First-principles data

When rhombohedral RhSrF6 (R-3) is calculated with r2SCAN, the mean Bader charge (Sr) is 1.77 e, the mean Bader charge (Rh) is 2.04 e and the mean Bader charge (F) is -0.64 e. When rhombohedral CoKF6 (R-3m) is calculated with r2SCAN+U, the mean Bader charge (K) is 0.93 e, the mean Bader charge (Co) is 2.13 e and the mean Bader charge (F) is -0.51 e. We ran r2SCAN+rVV10 on orthorhombic SnSe (stannous selenide) (Fmm2) and found that its mean Bader charge (Sn) is 0.89 e and its mean Bader charge (Se) is -0.89 e. We ran r2SCAN on tetragonal Fe25Ba6S27 (P-4m2) and found that its mean Bader charge (Ba) is 1.50 e, its mean Bader charge (Fe) is 0.86 e and its mean Bader charge (S) is -1.13 e. We ran r2SCAN on monoclinic CoSr2Ge2 (C2/m) and found that its mean Bader charge (Sr) is 1.30 e, its mean Bader charge (Co) is -0.26 e and its mean Bader charge (Ge) is -1.17 e. We ran r2SCAN on orthorhombic Pt5Y (Cmmm) and found that its mean Bader charge (Y) is 1.80 e and its mean Bader charge (Pt) is -0.36 e. When tetragonal Pd5Zr4Mg (P4/mmm) is calculated with r2SCAN, the mean Bader charge (Mg) is 1.57 e, the mean Bader charge (Zr) is 1.54 e and the mean Bader charge (Pd) is -1.54 e. When orthorhombic Zn2Tb (Imma) is calculated with r2SCAN, the mean Bader charge (Tb) is 1.48 e and the mean Bader charge (Zn) is -0.74 e.